Simulation summary

Al-doped rutile TiO2 with 2 Al replacing Ti and 1 O vacancy per 16 formula units, lowest arrangement found, (101) film clamped to the lattice of IrO2, space group Cm, the ideal rutile cell's axes; r2SCAN+rVV10 (remark: not checked against measurements; the rutile cell can't hold a distortion that may lower it; functionals give different space groups; for one orientation of the dopants; the cell is polar, so this may be a frozen ferroelectric's response; undoped rutile TiO2 comes out much too soft; includes local shifts around the defects); ionic polarization P_ion (nominal charges): 7.8 μC/cm²
rutile TiO2 with 2 Y for Ti and 1 W for Ti in 8 formula units, lowest arrangement found, stress-free, space group Imm2, the ideal rutile cell's axes a ≤ b; r2SCAN+rVV10 (remark: not checked against measurements; the cell is polar, so this may be a frozen ferroelectric's response; undoped rutile TiO2 comes out much too soft; includes local shifts around the defects); ionic polarization P_ion (nominal charges): 13.8 μC/cm²
perovskite SrTiO3 with 2 Zr for Ti in 8 formula units, one quasi-random cell, stress-free, space group Cc, pseudocubic axes a ≤ b ≤ c; GGA-PBEsol (remark: not checked against measurements; the cell is polar, so this may be a frozen ferroelectric's response; omits the quantum motion that keeps real SrTiO3 non-polar; includes local shifts around the defects); ionic polarization P_ion (nominal charges): 17.3 μC/cm²
a (101) superlattice of rutile TiO2 and SiO2, 1 and 1 cation planes in turn, stress-free, space group P21, the ideal rutile cell's axes; GGA-PBEsol (remark: not checked against measurements; the cell is polar, so this may be a frozen ferroelectric's response; undoped rutile TiO2 comes out much too soft); ionic polarization P_ion (nominal charges): 16.3 μC/cm²